crystal  space group  system  theory  remark  result
cubic GaAs  -  V_Ga-Si_Ga, in its lowest form at each charge  HSE06  -  change in formation energy at a hydrostatic volume change of -1.5% (charge -1, Fermi level at the valence band top) -132 meV; change in formation energy at a hydrostatic volume change of +1.5% (charge -1, Fermi level at the valence band top) 111 meV; change in formation energy at +2% biaxial strain in the (001) plane in the most favourable orientation (charge -1, Fermi level at the valence band top) -32 meV; change in formation energy at -1% strain under uniaxial stress along [110] in the most favourable orientation (charge -1, Fermi level at the valence band top) -144 meV; change in formation energy at +1% strain under uniaxial stress along [110] in the most favourable orientation (charge -1, Fermi level at the valence band top) -23 meV
4H-SiC  -  Sc_Si-B_Si, in its lowest form at each charge  HSE06  the pair may not be bound; not checked against measurements  change in formation energy at a hydrostatic volume change of -1.5% (charge -2, Fermi level at the valence band top) 80 meV; change in formation energy at a hydrostatic volume change of +1.5% (charge -2, Fermi level at the valence band top) -82 meV; change in formation energy at -2% biaxial strain in the (001) plane (charge -2, Fermi level at the valence band top) 128 meV; change in formation energy at +2% biaxial strain in the (001) plane (charge -2, Fermi level at the valence band top) -565 meV; change in formation energy at -1% strain under uniaxial stress along [100] in the most favourable orientation (charge -2, Fermi level at the valence band top) -85 meV; change in formation energy at +1% strain under uniaxial stress along [100] in the most favourable orientation (charge -2, Fermi level at the valence band top) -151 meV
α-quartz SiO2  P3221, trigonal  S_O-Ga_Si, in its lowest form at each charge  HSE06  depends on the cell's size; not checked against measurements  change in formation energy at a hydrostatic volume change of -1.5% (charge +1, Fermi level at the valence band top) -45 meV; change in formation energy at a hydrostatic volume change of +1.5% (charge +1, Fermi level at the valence band top) 68 meV; change in formation energy at -2% biaxial strain in the (001) plane (charge +1, Fermi level at the valence band top) 14 meV; change in formation energy at +2% biaxial strain in the (001) plane (charge +1, Fermi level at the valence band top) 124 meV; change in formation energy at -1% strain under uniaxial stress along [100] in the most favourable orientation (charge +1, Fermi level at the valence band top) -40 meV; change in formation energy at +1% strain under uniaxial stress along [100] in the most favourable orientation (charge +1, Fermi level at the valence band top) -34 meV
monoclinic HfO2  -  S_O-S_O, in its lowest form at each charge  HSE06  not checked against measurements  change in formation energy at a hydrostatic volume change of -1.5% (charge +2, Fermi level at the valence band top) 147 meV; change in formation energy at a hydrostatic volume change of +1.5% (charge +2, Fermi level at the valence band top) -210 meV; change in formation energy at -2% biaxial strain in the (001) plane (charge +2, Fermi level at the valence band top) 748 meV; change in formation energy at +2% biaxial strain in the (001) plane (charge +2, Fermi level at the valence band top) -823 meV; change in formation energy at -1% strain under uniaxial stress along [100] (charge +2, Fermi level at the valence band top) -2 meV; change in formation energy at +1% strain under uniaxial stress along [100] (charge +2, Fermi level at the valence band top) -24 meV
sapphire (Al2O3)  -  F_O-Ca_Al, in its lowest form at each charge  HSE06  not checked against measurements  change in formation energy at a hydrostatic volume change of -1.5% (charge 0) 307 meV; change in formation energy at a hydrostatic volume change of +1.5% (charge 0) -304 meV; change in formation energy at -2% biaxial strain in the (001) plane (charge 0) 764 meV; change in formation energy at +2% biaxial strain in the (001) plane (charge 0) -759 meV; change in formation energy at -1% strain under uniaxial stress along [100] in the most favourable orientation (charge 0) 106 meV; change in formation energy at +1% strain under uniaxial stress along [100] in the most favourable orientation (charge 0) -154 meV
wurtzite GaN  P63mc  Ca on Ga's site next to Ge on Ga's site, in its lowest form at each charge  HSE06  not checked against measurements  change in formation energy at a hydrostatic volume change of -1.5% (charge 0) 182 meV; change in formation energy at a hydrostatic volume change of +1.5% (charge 0) -179 meV; change in formation energy at -2% biaxial strain in the (001) plane (charge 0) 387 meV; change in formation energy at +2% biaxial strain in the (001) plane (charge 0) -423 meV; change in formation energy at -1% strain under uniaxial stress along [100] in the most favourable orientation (charge 0) 66 meV; change in formation energy at +1% strain under uniaxial stress along [100] in the most favourable orientation (charge 0) -72 meV
wurtzite AlN  P63mc, hexagonal  Si_Al-Hf_Al, in its lowest form at each charge  HSE06  not checked against measurements  change in formation energy at a hydrostatic volume change of -1.5% (charge 0) 156 meV; change in formation energy at a hydrostatic volume change of +1.5% (charge 0) -154 meV; change in formation energy at -2% biaxial strain in the (001) plane (charge 0) 240 meV; change in formation energy at +2% biaxial strain in the (001) plane (charge 0) -315 meV; change in formation energy at -1% strain under uniaxial stress along [100] in the most favourable orientation (charge 0) 16 meV; change in formation energy at +1% strain under uniaxial stress along [100] in the most favourable orientation (charge 0) -78 meV
sinoite (Si2N2O)  -  Sc_Si center, in its lowest form at each charge  HSE06  the supercell may bias an open shell's anisotropy; not checked against measurements  change in formation energy at a hydrostatic volume change of -1.5% (charge 0) 156 meV; change in formation energy at a hydrostatic volume change of +1.5% (charge 0) -177 meV; change in formation energy at -2% biaxial strain in the (001) plane (charge 0) 303 meV; change in formation energy at +2% biaxial strain in the (001) plane (charge 0) -491 meV; change in formation energy at -1% strain under uniaxial stress along [100] (charge 0) 120 meV; change in formation energy at +1% strain under uniaxial stress along [100] (charge 0) -133 meV
ordered Hf0.5Zr0.5O2  Pc, monoclinic  W_Hf-C_O, an ordered alloy, in its lowest form at each charge  HSE06  not checked against measurements  change in formation energy at a hydrostatic volume change of -1.5% (charge -2, Fermi level at the valence band top) 146 meV; change in formation energy at a hydrostatic volume change of +1.5% (charge -2, Fermi level at the valence band top) -135 meV; change in formation energy at -2% biaxial strain in the (001) plane (charge -2, Fermi level at the valence band top) 168 meV; change in formation energy at +2% biaxial strain in the (001) plane (charge -2, Fermi level at the valence band top) -234 meV; change in formation energy at -1% strain under uniaxial stress along [100] (charge -2, Fermi level at the valence band top) 3 meV; change in formation energy at +1% strain under uniaxial stress along [100] (charge -2, Fermi level at the valence band top) -11 meV